DFT results

## a shorted capacitor of polar (Pca21) HfO2 (001) between N-ended TiN(111) electrodes, 8 cation planes thick, rock-salt TiN strained to fit the film, abrupt single-domain model, polarization counted from cubic fluorite, at the interface that the polarization points toward
r²SCAN+rVV10 results
remark: not checked against measurements; an electrode reconstructed; the film reconstructed here
interfacial Hf–Ti contact density (Hf in the film, Ti in the electrode): 22.9 per nm²
shortest distance from a film hafnium atom to an electrode titanium atom: 3.11 Å
average Hf(film)–Ti(electrode) contact distance: 3.51 Å